Q: What does ωB97M-V//ωB97X-D3(BJ) give for gaseous PtCp(OH) (name: (cyclopentadienyl)(hydroxo)platinum)?
A: The C 2p share of the extra electron's orbital in the rearranged anion is 45 %, the Pt 5d share of the extra electron's orbital in the rearranged anion is 43 %, the O 2p share of the extra electron's orbital in the rearranged anion is 10 % and the root-mean-square radius of the extra electron's orbital in the rearranged anion is 2.1 Å.